Computed values

| Crystal | Space group | System | Theory | Remark | Result |
|---|---|---|---|---|---|
| rhombohedral Ga3PO7 | R3m | - | BLYP | - | mean electronic relative permittivity 3.320; long-wavelength refractive index (mean over directions) 1.822; birefringence (extraordinary less ordinary index) 0.016 |
| orthorhombic Ti2CuAl3 intermetallic | Cmmm | - | DFT-PBEsol | - | lowest optical phonon at the zone centre (negative if imaginary) 135.2 cm⁻¹; electron-phonon coupling constant λ 0.196; electrons' mean free path at 300 K 9.087 nm |
| Ti2Pt2GeSi | R3m | - | hybrid DFT (HSE06) | - | lowest optical phonon at the zone centre (negative if imaginary) 62.48 cm⁻¹ |
| rhombohedral AlZn3 intermetallic | R-3m | -1.5% biaxial strain in the (0001) plane | hybrid DFT (HSE06) | doubtful: it relaxed to a cell whose proportions differ from the given one's by over 8% | lowest optical phonon at the zone centre (negative if imaginary) 96.69 cm⁻¹ |